First-principles data

r2SCAN gives Pb on Rh's site at the intrinsic stacking fault on (111) in Rh [Fm-3m] (remark: this method missed its lab check) a change in fault energy per 1% of sites, estimated for a dilute random solid solution of -7.4 mJ/m².